Computed values

With transition-state theory with Eckart tunneling on PW6B95-D3(BJ)//ωB97X-D3(BJ), we obtain for the gas-phase oxidative addition Rh(C2H4)2(acac) + H2O → RhH(C2H4)2(acac)(OH) (acac: acetylacetonate) (remark: the same calculation in ωB97M-V missed its lab check on rates; may be far slower at low pressure) a log10 of the high-pressure-limit rate constant (cm³ molecule⁻¹ s⁻¹) at 100 °C of -36.5, a log10 of the high-pressure-limit rate constant (cm³ molecule⁻¹ s⁻¹) at 200 °C of -31.7, a log10 of the high-pressure-limit rate constant (cm³ molecule⁻¹ s⁻¹) at 300 °C of -28.5 and a log10 of the high-pressure-limit rate constant (cm³ molecule⁻¹ s⁻¹) at 400 °C of -26.1.

With transition-state theory with Eckart tunneling on r2SCAN-D4//ωB97X-D3(BJ), we obtain for the gas-phase reaction Ru(chd)(CO)2 + SiF(OH)(OSiH3)2 → RuH(OSiF(OSiH3)2)(chd)(CO)2 (second reactant: a molecular model of a silanol beside a fluoride; surface modeled: silica; chd: 1,3-cyclohexadiene) (remark: not checked against measurements; part of the path wasn't followed, so the barrier may be higher) a log10 of the high-pressure-limit rate constant (cm³ molecule⁻¹ s⁻¹) at 100 °C of -25.1, a log10 of the high-pressure-limit rate constant (cm³ molecule⁻¹ s⁻¹) at 200 °C of -23.6, a log10 of the high-pressure-limit rate constant (cm³ molecule⁻¹ s⁻¹) at 300 °C of -22.6 and a log10 of the high-pressure-limit rate constant (cm³ molecule⁻¹ s⁻¹) at 400 °C of -21.8.